Simulation summary

| Compound | System | Theory | Remark | Chlorine 2p3/2 electron binding energy below the Fermi level after calibration against a single experimental peak [eV] |
|---|---|---|---|---|
| (2×2)-O/Ru(0001) (0.25 ML, hcp hollow) | Cl atom (bonded to Zr, and to 2 Ru of the surface) of intact adsorbed ZrCl4, at a coverage of 0.99/nm² | PBEsol ΔSCF on r²SCAN+rVV10 geometries | its lab check passed, but had no case like this | 198.87 |